First-principles data

Q: What does r²SCAN+rVV10 give for a surface W atom (bonded to 10 W, and to Mo of the adsorbate; 0.1 Å below the adsorbate-free surface's top heavy atom) beside intact adsorbed MoO2Cl2 on clean (110) surface of tungsten (surface coverage 0.88 nm⁻²) (remark: partly dissociated, with a bond stretched by over 18%; at best metastable, as a reacted form is lower)?
A: The shortest W–W bond is 2.64 Å, the d_max(W–W) is 3.19 Å and the W–Mo bond length to the adsorbate is 2.36 Å.